First-principles data

Q: What does LAK ΔSCF on r2SCAN geometries give for an In atom (with a share of the trapped electrons; neighbours O at 2.09, 2.31, 2.35 and 2.45 Å; nearest metal Ga at 2.82 Å; 1.87 Å from the defect) at an O vacancy (charge 0; the missing O was bonded to 1 In and 2 Ga; nearest metals Ga at 1.7 Å, In at 1.9 Å, Ga at 2.4 Å, In at 3.3 Å and Ga at 3.4 Å) in InGaZnO4 (amorphous, quench rate = 3 K/ps) (remark: not checked against measurements; a learned potential made the glass)?
A: The core-electron binding energy shift ΔCEBE of In 3d from the In mean in the defect-free film is 0.06 eV.